Simulation summary

We ran HSE06 on Ca$_{5}$AsN$_{5}$ (space group Pbcm) and found that its calculated smallest valence-to-conduction band separation at the same k-point is 2.88 eV and its calculated E$_{gap}$ with SO coupling is 2.88 eV.